Simulation summary

Q: What does DFT-HSE06 give for BaLuLiTe3 (P21/m)?
A: The ⟨d⟩ from the Lu site to its 6 NNs is 3.055 Å.

Task: estimate the DFT-r2SCAN result for InLuSr2Te4 (P2/m).
Answer: ⟨d⟩ from the Lu site to its 6 NNs 3.109 Å

Task: estimate the DFT-r2SCAN result for AsLu4PSb2 (P2/m).
Answer: ⟨d⟩ from the Lu site to its 6 NNs 2.923 Å

Task: estimate the DFT-r2SCAN result for GeLu3S2 (C2/c).
Answer: ⟨d⟩ from the Lu site to its 6 NNs 2.760 Å

Q: What does DFT-r2SCAN give for LuO6V2 (C2/m)?
A: The ⟨d⟩ from the Lu site to its 6 NNs is 2.237 Å.

Task: estimate the DFT-PBEsol result for GdY3Lu4O12 (Pm).
Answer: ⟨d⟩ from the Lu site to its 6 NNs 2.198 Å